Calculated properties

| Compound | Case | Theory | Remark | E − E_Pca2_1 [meV per formula unit] |
|---|---|---|---|---|
| (Ga, Ta) co-doped monoclinic ZrO2 (P21/c) with 12.5% Ga and 12.5% Ta on the cation sites | stress-free, Zr24Ga4Ta4O64 SQS supercell, one configuration | GGA-PBEsol | not checked against measurements | -51.2 |
| P21/c-phase ZrO2 with 6.25% of cation sites Gd, 3.12% of cation sites Ti and 1.56% of O sites vacant to compensate charge | stress-free, Zr29Gd2TiO63 SQS supercell, one configuration | HSE06 on r2SCAN+rVV10 geometries | not checked against measurements | -56.5 |
| Hf0.5Zr0.5O2, antipolar o-phase (Pbca), Mo on 12.5% and compensating vacancies on 6.25% of cation sites | stress-free, Zr14Hf12Mo4O64 SQS supercell, one configuration | HSE06 on r2SCAN+rVV10 geometries | not checked against measurements | 38.6 |
| monoclinic ZrO2, space group P21/c, with Ti substituted on 3.12% of the cation sublattice | stress-free, Zr31TiO64 SQS supercell, one configuration | r²SCAN | not checked against measurements | -51.3 |
| Hf0.5Zr0.5O2 in the tetragonal P42/nmc phase with 3.12% anion-site N substitution and compensating vacancies on 1.56% of the O sites | stress-free, Hf16Zr16O61N2 SQS supercell, one configuration | GGA-PBEsol | the same calculation in r2SCAN+rVV10 missed its lab check | 29.7 |
| Hf0.5Zr0.5O2 + 12.5 at.% Gd (cation basis), orthorhombic Pbca, antipolar, with 3.12% of O sites empty to balance the dopant charge | stress-free, Hf14Zr14Gd4O62 SQS supercell, one configuration | HSE06 on r2SCAN+rVV10 geometries | not checked against measurements | 1.6 |
| Si-substituted HfO2 in the antipolar orthorhombic Pbca structure (3.12% of cation sites) with uncompensated vacancies on 3.12% of the O sublattice | stress-free, Hf31SiO62 SQS supercell, one configuration | DFT-LDA | not checked against measurements | -24.0 |
| monoclinic (P21/c) ZrO2 with B on 6.25% of the cation sites and compensating vacancies on 1.56% of the O sites | stress-free, one quasi-random Zr30B2O63 cell | HSE06 on r2SCAN+rVV10 geometries | not checked against measurements | -77.3 |
| antipolar orthorhombic HfO2 (Pbca) with 6.25 cat.% La, 6.25 cat.% Y and charge-compensating oxygen vacancies (3.12% of O sites) | stress-free, Hf28La2Y2O62 SQS supercell, one configuration | r²SCAN | not checked against measurements | -4.2 |
| antipolar orthorhombic (Pbca) ZrO2 with Sn on 12.5% of the cation sites | stress-free, one quasi-random Zr28Sn4O64 cell | r²SCAN | not checked against measurements | -3.2 |
| antipolar orthorhombic (Pbca) HfO2 with Ce on 6.25% of the cation sites | stress-free, one quasi-random Hf30Ce2O64 cell | HSE06 on r2SCAN+rVV10 geometries | not checked against measurements | -9.1 |
| ZrO2 + 12.5 at.% Cr (cation basis), orthorhombic Pbca, antipolar, with 3.12% of O sites empty to balance the dopant charge | stress-free, Zr28Cr4O62 SQS supercell, one configuration | HSE06 on r2SCAN+rVV10 geometries | not checked against measurements | 5.7 |
| tetragonal Sr:ZrO2 (space group P42/nmc) with 6.25% Sr on the cation sublattice, 3.12% compensating vacancies on the O sublattice and sequential dopant filling of adjacent cation layers perpendicular to the polar phase's c axis | no applied stress or strain, modeled with a Zr30Sr2O62 cell | HSE06 on r2SCAN+rVV10 geometries | the same calculation in r2SCAN+rVV10 missed its lab check; the tetragonal cell is distorted, and is tetragonal only on average | -16.8 |
| Al-doped t-ZrO2 (P42/nmc) with 6.25% cation substitution, 1.56% charge-compensating and 1.56% uncompensated O vacancies per O site | stress-free, Zr30Al2O62 SQS supercell, one configuration | GGA-PBEsol | the same calculation in r2SCAN+rVV10 missed its lab check | 9.8 |
| (In, Nb)-codoped t-Hf0.5Zr0.5O2 (P42/nmc) with dopants on 12.5% and 12.5% of cation sites, respectively | stress-free, Hf12Zr12In4Nb4O64 SQS supercell, one configuration | HSE06 on r2SCAN+rVV10 geometries | the same calculation in r2SCAN+rVV10 missed its lab check | 30.0 |
| ZrO2 with the tetragonal P42/nmc structure | unstrained | r²SCAN | the same calculation in r2SCAN+rVV10 missed its lab check | 30.4 |